DFT results

Within r2SCAN, CoNi2Si6 (P-3m1) is found to have a rigidity modulus of 89 GPa and an elastic modulus (E) of 229 GPa.
Within r²SCAN+rVV10, tetragonal Ba5Sb2O2 (P4/mmm, no. 123) is found to have a rigidity modulus of 17 GPa and an elastic modulus (E) of 46 GPa.